DFT results

Within HSE06 hybrid DFT, a Cu_i center in 2H-molybdenum ditelluride (with the pure elements as reservoirs) (remark: a lower state may be missing; not converged with the cell's size; not checked against measurements) is found to have a ΔEf(q = 0) with the Fermi energy at the VBM of 1.22 eV.
A Fe_Al center in ordered Sc0.125Al0.875N (No. 8) (an ordered alloy, on the 2a site with 4 N neighbours at a mean 1.91 Å) was studied in r²SCAN with HSE06 band edges (remark: a charge may not be stable; the carriers may be the host's own; this method missed its lab check), where its maximum stable charge state equals 3 e.
Within r2SCAN meta-GGA, interstitial H at the Σ5 (210)[001] symmetric tilt grain boundary in CsCl-type NiAl (one solute atom per 0.73 nm²) (remark: not checked against measurements; the host has moments that may be an artifact) is found to have a Δ(2γ_int) per solute atom in the Rice-Wang model, solute at its most stable site on either fracture surface (negative = embrittling) of -0.76 eV, a change in ideal work of separation per area, solute in its most stable free-surface site on either side of -0.17 J/m2 and a fracture-surface segregation energy, lowest over the sites of both surfaces, relative to interstitial solute in bulk NiAl (negative = attractive) of -1.46 eV.
Within PBEsol on r²SCAN+rVV10 geometries, TiO2 in its rutile form ((110) film at -2% biaxial strain, space group Imma, the ideal rutile cell's axes a ≤ b) (remark: not checked against measurements) is found to have an average titanium Born charge along a of 6.08 e, an average Ti Born charge Z* parallel to b of 6.08 e, an avg. Ti Born effective charge (BEC, cc component) of 7.45 e, an average oxygen Born charge along a of -3.04 e, an average O Born charge Z* parallel to b of -3.04 e and an avg. O Born effective charge (BEC, cc component) of -3.73 e.
a van der Waals heterostructure of monolayer ZrSe2 on polar monolayer In2S3 (α-In2Se3 structure) (1×1 on 1×1 cells, the polar layer strained to fit, the polar layer's dipole towards ZrSe2, which lies on its fourfold side) was studied in HSE06 on r²SCAN+rVV10 geometries (remark: not checked against measurements), where its valence band offset (ZrSe2 VBM minus polar-layer VBM) equals -0.288 eV, its top of the ZrSe2 valence band referred to the vacuum level under the polar layer equals -7.922 eV and its conduction band minimum of ZrSe2 relative to the vacuum level below the polar layer equals -6.734 eV.
Within r2SCAN meta-GGA, an Al_Zr center in ZrB2 (zirconium diboride) (No. 191) (remark: not checked against measurements; may not be converged with the cell's size) is found to have a solution energy of Al relative to bulk Al and bulk Zr of 3.61 eV.
the gas-phase ion-pair formation e⁻ + COBr2 → CBr2⁺ + O⁻ + e⁻ was studied in r²SCAN-D4//ωB97X-D3(BJ) (remark: not checked against measurements), where its thermodynamic energy threshold E_thr at 0 K equals 14.48 eV.
A Fe_Ta center in Ta (tantalum) (No. 229) was studied in r2SCAN meta-GGA (remark: it's magnetic in only some functionals), where its relaxation volume V_rel calculated with a supercell of 216 lattice sites equals -7.0 Å^3, its minimum interatomic distance between the defect atom and Ta equals 2.78 Å, its Bader charge of the Fe defect atom equals -0.70 e and its m_loc(Fe defect), sign relative to the total moment of the cell equals 1.75 Bohr magnetons.
Within DFT-LDA, AlN (wurtzite), B content 8.33% of all cation sites, B in alternate (0001) layers only (stress-free, Al44B4N48 cell) is found to have an ε⊥^S (static, E ⊥ c) of 8.53 and an ε33^S (static) of 9.74.
A Zn atom (bonded to 4 O; to 5 O without the defect; 2.43 Å from the defect) at interstitial H (charge -1; as a hydroxyl; nearest metals Zn at 2.4 Å, Zn at 2.5 Å, Zn at 2.6 Å, Ga at 2.6 Å and Zn at 3.0 Å) in amorphous indium gallium zinc oxide with an atomic ratio of In:Ga:Zn = 1:3:6 was studied in LAK on r²SCAN geometries (remark: such values missed their lab check; a learned potential made the glass; metals trap two of the electrons, and in HSE06 such forms are almost never as stable as charge +1; includes a lasting rearrangement of the glass), where its ⁶⁷Zn quadrupolar coupling constant C_Q equals -22.5 MHz.
Within PBE0-D3(BJ) on a saddle from the learned potential OrbMol-v2, gas-phase silyl group transfer between MoCl5 and Si2H6 producing Mo(SiH3)Cl4 and SiH3Cl (remark: not checked against measurements; DFT didn't confirm this saddle) is found to have a relative electronic energy of the doublet TS (separated reactants = 0) of 44.0 kJ mol⁻¹.
A F_O center in bixbyite yttrium oxide (charge -1) was studied in r2SCAN meta-GGA, where its Bader atomic charge at a single O site (distance to defect centre: 3.2 Å) equals -1.48 e, its mean Bader charge on 2 O atoms at 3.3 Å from the defect centre equals -1.48 e, its net Bader charge of one yttrium atom located 3.3 Å from the center of the defect, for the lower-valued of 2 kinds of site there equals 1.38 e, its Bader charge of one Y atom 3.3 Å from the defect center (higher value of the 2 types at that distance) equals 2.23 e, its Bader atomic charge at a single O site (distance to defect centre: 3.8 Å) equals -1.45 e and its Bader atomic charge at a single O site (distance to defect centre: 4.0 Å) equals -1.48 e.
Within HSE06-D3(BJ)//r²SCAN+rVV10, the reaction [C2H3O2]* + Hf(NO3)4 → NO3* + [C2H3O2]Hf(NO3)3 at a full inhibitor layer of acetic acid (bound by AcOH + OH* → C2H3O2* + H2O; 3.4 per nm²), less one molecule per cell, on amorphous SiO2 with 4.1 OH/nm² (1.45 nm² cell) (remark: not checked against measurements; one patch of a glass that a learned potential made; the slab has a lower form) is found to have an energy of the transition state with respect to the separated reactants of 0.98 eV, an ETS − EIS, with the adsorbed state as initial state (IS) of 2.22 eV, a ΔE_rxn (separated reactants → adsorbed products) of -0.27 eV and a reaction energy between isolated reactants and isolated products of 0.21 eV.
The inversion boundary (IDB* model) with (10-10) boundary plane in CdS (cadmium sulfide) (No. 186) (under 2% tensile biaxial strain in the plane) was studied in HSE06 on r²SCAN geometries (remark: not checked against measurements), where its planar fault energy equals 70.7 mJ/m².
Within rev-vdW-DF2, subsurface interstitial H under the Co/Si-terminated CoSi(100) surface (1.3 H atoms/nm², most stable site 2.15 to 4.3 Å deep) (remark: this method missed its lab check on pure metals) is found to have an energy relative to the H adatom of 1.00 eV.
the displacement of 3 H2O from [Ca(H2O)9]²⁺(aq) by HO2⁻(aq) to form [Ca(HO2)(H2O)6]⁺(aq) (ligand, in any protonation state: peroxide) was studied in r²SCAN-D4/SMD//B3LYP-D4 with no outer waters (remark: the same calculation in ωB97M-V/SMD missed its lab check; the method's mean absolute error on like measurements is 8.8 log units), where its log10 of the stability constant at 25 °C equals 11.0.
One He atom in Zr2Al2O7 glass was studied in PBE0-D3(BJ) on r²SCAN+rVV10 geometries (remark: not checked against measurements; a learned potential made the glass), where its dissolution energy at the most favourable site (referenced to the free gas, negative for binding, 5-cell median) equals 0.19 eV.
Within DFT (PBEsol), F_i in a stack of amorphous SiO2 between Ru(0001) electrodes at 1.1 excess O per square nanometre (3.5 Å inside the electrode from interface 2, 10.5×10¹³ per cm²) (remark: one site in one model; not checked against measurements) is found to have a formation energy with EF at the electrode Fermi level, relative to F2 molecules of 2.80 eV.
*CF2O → *CF2 + *O over Ir(111) was studied in harmonic transition-state theory on RPBE//rev-vdW-DF2, where its log10 of the backward rate constant in site⁻¹ s⁻¹ at 300 °C and unit coverages equals 6.5 and its base-10 logarithm of the reactive sticking coefficient at 300 °C equals -14.9.
The jump of one solute Sb atom into a neighboring Au vacancy in Au (Fm-3m) (2.92 Å jump with fractional vector 0, 0.5, 0.5) was studied in LAK + a wind-force scattering model (remark: the same calculation in r2SCAN missed its lab check), where its electromigration wind-force coefficient K, Z*_wind × ρ, with j parallel to the jump vector (negative = force in the direction of electron flow) equals -602 μΩ-cm.
An O atom (neighbours Ga at 1.86 Å (which has 4 O), Zn at 2.07 Å (4 O), Zn at 2.09 Å (4 O), In at 2.19 Å (5 O); 2.15 Å from the defect) at an O vacancy (charge 0; the missing O was bonded to 1 In, 1 Ga and 1 Zn; nearest metals In at 1.9 Å, Zn at 2.0 Å, Ga at 2.0 Å, Zn at 3.2 Å and Zn at 3.3 Å) in amorphous In-Ga-Zn oxide (In:Ga:Zn = 1:1:4) was studied in HSE06 on r²SCAN geometries (remark: such values missed their lab check; a learned potential made the glass; it may ionize in a larger cell), where its C_Q (e²qQ/h) of ¹⁷O equals -3.27 MHz and its EFG asymmetry parameter η equals 0.54.
A nearest-neighbor V_Ge–V_Si pair in zinc-blende Si0.5Ge0.5 (No. 216) (an ordered alloy, charge -1, spin 1/2, about C1 symmetry, nucleus: Ge with 4 Si at 2.41 to 2.60 Å, 5.32 Å from the atom with the most spin) was studied in PBEsol on HSE06 geometries (remark: the ground state is unsure; sensitive to the k-mesh; rough, as it's sensitive to the k-mesh; the isotropic part lacks core polarization), where its isotropic ⁷³Ge hyperfine constant equals -15.1 MHz and its uniaxial part (A∥ − A_iso)/2 of the Ge-73 hyperfine tensor equals -1.48 MHz.
Within rev-vdW-DF2//r²SCAN+rVV10, CO/hydroxylated bixbyite In2O3(111), bridging OH density 3.4 nm⁻² (coverage 0.56 per nm², reacted: CHO2 (with OH from the surface, on In)) (remark: not checked against measurements; other products may be lower) is found to have an E_ads for reactive adsorption from the gas phase (negative if exothermic) of -0.45 eV.
the reaction Ni(CH2CHCH2)* + H* → Ni* + CH3CHCH2* on Ni-terminated δ-Ni2Si(100) (axes b < a < c) was studied in harmonic transition-state theory on r²SCAN+rVV10//rev-vdW-DF2 (remark: the same calculation in rev-vdW-DF2 missed its lab check on barriers; the saddle is only one stage's, and another may be higher; DFT didn't follow the whole path), where its log10(kf/s⁻¹) at 200 °C, per site at unit coverages equals 8.3, its log10(kf/s⁻¹) at 300 °C, per site at unit coverages equals 9.1, its log10(kf/s⁻¹) at 400 °C, per site at unit coverages equals 9.7 and its log10 of the backward rate constant in site⁻¹ s⁻¹ at 300 °C and unit coverages equals 9.8.